First-principles data

Q: What does Tersoff (force field) give for SiGe (P2_1) (-3% strain along the [100] axis, no transverse cell relaxation)?
A: The E_strained − E_unstrained is 5.531 meV/atom and the applied uniaxial stress (σ > 0 for tension) is -2.968 GPa.

Task: estimate the PET-OMat-S (machine-learned potential) result for Ti2Ge5C7 (R3m) (under biaxial strain of -2.4% in the (0001) plane).
Answer: E_strained − E_unstrained 17.60 meV/atom and direction-averaged in-plane stress σip (positive for tension) -9.909 GPa

Task: estimate the MACE-MPA-0 (machine-learned potential) result for MgAl2O4 spinel (Fd-3m) (-1.2% uniaxial strain along [111]).
Answer: E_strained − E_unstrained 1.479 meV/atom and applied uniaxial stress (σ > 0 for tension) -4.072 GPa

Task: estimate the PET-OMat-S (machine-learned potential) result for scheelite-type BaWO4 (I4_1/a) (under biaxial strain of +1% in the (001) plane).
Answer: E_strained − E_unstrained 1.047 meV/atom and direction-averaged in-plane stress σip (positive for tension) 0.937 GPa

Q: What does PET-OMAD-S (machine-learned potential) give for In3GaAsPSb2 (Cm) (-1.5% biaxial strain in the (001) plane, other dimensions held)?
A: The E_strained − E_unstrained is 4.914 meV/atom and the direction-averaged in-plane stress σip (positive for tension) is -1.882 GPa.

Task: estimate the DFT (PBEsol) result for Cd5HgSe4Te2 (P3m1) (+1.5% uniaxial deformation along [11-20]).
Answer: E_strained − E_unstrained 0.689 meV/atom and applied uniaxial stress (σ > 0 for tension) 0.531 GPa

Q: What does rigid-ion Morse (force field) give for SrZnO2 (R-3m) (biaxially strained by +2% in the (10-10) plane, cell otherwise fixed) (remark: doubtful: it relaxed to a cell whose proportions differ from the given one's by over 8%)?
A: The E_strained − E_unstrained is 7.593 meV/atom and the direction-averaged in-plane stress σip (positive for tension) is 2.944 GPa.

Q: What does MACE-MPA-0 (machine-learned potential) give for Mn2B (I4/mcm) (under biaxial strain of +2% in the (100) plane)?
A: The E_strained − E_unstrained is 10.32 meV/atom and the direction-averaged in-plane stress σip (positive for tension) is 9.027 GPa.